Simulation summary

Q: What does optB88-vdW//rev-vdW-DF2 give for SiBrCl$_3$* → SiBrCl$_2$* + Cl* on the Si-terminated TaSi$_2$(10$\bar{1}$2) surface (remark: the same calculation in rev-vdW-DF2 missed its lab check)?
A: The barrier height from the adsorbed reactant to the transition state is 0.51 eV and the transition-state energy referenced to the vapor-phase reactant is -0.05 eV.

Task: estimate the transition-state theory on optB88-vdW//r2SCAN+rVV10 result for the reaction O-H* + RuO4 → O* and (RuO4·H)* on a-MoO$_3$ with 4.1 OH/nm² (Mo native oxide model) (1.46 nm² cell, gas at 10 Pa) (remark: r2SCAN+rVV10 missed its lab check on sticking probabilities; a lower path may exist; one patch of a glass that a learned potential made; with estimated vibrations).
Answer: log10 of the rate constant from the adsorbed state in s⁻¹ at 250 °C 1.9

Q: What does DFT-r2SCAN give for Ge (Fd$\bar{3}$m) (in biaxial tension in (100), equal strains in the plane, free along its normal)?
A: The out-of-plane strain at 20% biaxial strain is -24.4 %.

Q: What does ωB97M-V//ωB97X-D3(BJ) give for the gas-phase dissociation SiH3(nPr)⁺ → SiH3 + nPr⁺ (rearranged) (remark: not checked against measurements)?
A: The ΔE$_{diss}$(0 K) is 1.10 eV.

Task: estimate the r2SCAN+rVV10//rev-vdW-DF2 result for CH$_3$CHCHC* → CH$_2$CHCHC* + H* on the Si-terminated Mo$_3$Si(110) surface (remark: not checked against measurements).
Answer: reaction energy relative to isolated adsorbed species, without coadsorbate interactions 0.50 eV

Task: estimate the DD-r2SCAN result for Fe on Hf's site in monoclinic HfO2 (P21/c) (in its lowest form at each charge) (remark: not checked against measurements).
Answer: trace of the relaxation volume tensor for q = -2, E$_F$ at the VBM 4.5 Å^3 and relaxation volume in charge state -2 with the Fermi level at the conduction band minimum 2.0 Å^3

Task: estimate the PBE0-D3(BJ) result for gaseous LiH.
Answer: d(Li-H), centre to ligand 1.600 Å, IAO atomic charge at the Li center 0.62 e and net atomic charge of the central lithium atom by Bader partitioning 0.89 e

Task: estimate the HSE06-D3(BJ)//r2SCAN+rVV10 result for the ligand transfer F* + HCOOH → HCOO* + HF, which hands HCOO to a top Al atom (originally bonded to 5 F) on α-AlF$_3$(01$\bar{1}$2) at its fivefold-coordinated site (1.92 nm² cell) (remark: not checked against measurements).
Answer: reactant adsorption energy before reaction (negative means binding) -2.02 eV, reaction energy ΔE = E(separated products) − E(separated reactants) -1.06 eV, final-state energy before desorption, relative to the separated reactants -1.86 eV and ΔE$_{des}$ of the gaseous product 0.81 eV

Task: estimate the RPBE//r2SCAN+rVV10 result for the etch step (*O)2HfF2 + HF(g) + H2O(g) → (*O)HfF3 + *OH + H2O(g) (HF breaking the Hf-O back bond, with H2O as the proton's relay; once the site has reacted with 1 HF; Hf in place of the reacting Si atom; the site also has a dative bond to *OH) on hydroxylated (101) face of α-cristobalite (SiO$_2$) bearing 4.9 Q³ silanols per nm² (1.63 nm² cell) (remark: not checked against measurements; other bonds change too).
Answer: ΔE on going from isolated reactants to isolated products at the preferred site among those tested -0.47 eV

Q: What does B3LYP-D4/C-PCM with no outer waters give for the [Sr(OH)$_2$(H$_2$O)$_6$] species in an aqueous medium (distorted square antiprismatic, singlet)?
A: The highest harmonic vibrational frequency is 3848 cm^-1.

Task: estimate the DFT-PBEsol result for interstitial N in a stack of amorphous HfO2 between TaN(001) electrodes with 4.8 more O per nm² (1.6 Å from the electrode's outer plane at interface 1, 8.0×10¹³ per cm²) (remark: one site in one model).
Answer: Bader electrons gained by the electrode from the defect -1.33 and Bader charge on N -1.39 e

Task: estimate the r2SCAN+rVV10 result for layered hexagonal (held flat) AlN with Ca on 4.17% of the cation sites and O on 4.17% of the anion sites (stress-free, one quasi-random Al46Ca2N46O2 cell).
Answer: volume per cation 19.87 Å^3 and c/a lattice parameter ratio 1.267

Task: estimate the r2SCAN ΔSCF on r2SCAN+rVV10 geometries result for a surface Ru atom (bonded to H and 9 Ru, and to C of the adsorbate; level with the adsorbate-free surface's top heavy atom; one of 2 alike) beside the adsorbed product of the step ZnEt2 → ZnEt* + Et* on bare Ru(0001) (coverage 0.99 per nm²) (remark: its lab check passed, but had no case like this; the product may have lower forms).
Answer: Ru 3d5/2 core-electron binding energy (CEBE) from E$_F$ on a scale anchored to one measured line 279.78 eV, Ru 3d5/2 CLS relative to the substrate component -0.21 eV, initial-state contribution to the Ru 3d5/2 core-level shift relative to the substrate peak -0.17 eV and relaxation contribution to the Ru 3d5/2 chemical shift with respect to the substrate peak -0.04 eV

Q: What does ωB97M-V//ωB97X-D3(BJ) give for the gas-phase dissociation ZrCl3(SMe)⁻ → ZrCl3 + SMe⁻ (remark: not checked against measurements)?
A: The ΔE$_{diss}$(0 K) is 3.30 eV.

Q: What does r2SCAN ΔSCF on r2SCAN+rVV10 geometries give for a surface Al atom (bonded to 4 O, and to N of the adsorbate; 1.7 Å below the adsorbate-free surface's top heavy atom) beside intact adsorbed SiMe3(NMe2) on a-Al$_2$O$_3$ functionalized with OH at 7.2 groups/nm² (coverage 0.90 per nm²) (remark: its lab check passed, but had no case like this; one small patch, and a learned potential made the glass; the surface is metastable, as it has a lower form)?
A: The Al 2p3/2 CLS relative to the substrate component is 0.71 eV, the initial-state contribution to the Al 2p3/2 core-level shift relative to the substrate peak is 0.73 eV and the relaxation contribution to the Al 2p3/2 chemical shift with respect to the substrate peak is -0.02 eV.

Task: estimate the one-shot HSE06 on r2SCAN+rVV10 orbitals and geometries result for a free-standing (100) slab of antipolar orthorhombic (Pbca) ZrO$_2$ with 6 cation layers (indexed on a 10.1 × 5.3 × 5.1 Å cell, with 2 HF taken up on each face per 27 Å² cell) (remark: not checked against measurements; sensitive to the arrangement of H).
Answer: change in ionization potential relative to the bare film (from the bulk VBM, averaged over both surfaces) 0.27 eV